[PBEsol] CdHg4Zn3S8 [No. 156], Mg dopant on a Zn site (site 3 of 3), substituted fraction x = 1/9: substitution energy = -1.4 eV
[PBEsol] Ta6FeAl2 [No. 189]: E_form = -0.2 eV/atom
[PET-OMat-S (machine-learned potential)] KMgSbBr6 [No. 149]: E_form = -1.3 eV/atom
[r²SCAN] Sc3ZnGa2 [No. 123], neutral Ga monovacancy, periodic cell with 24 atoms: mean radial shift ⟨Δr⟩ of the defect's first neighbours (negative if inward) = -0.065 Å, maximum displacement of a host atom from its unrelaxed position = 0.106 Å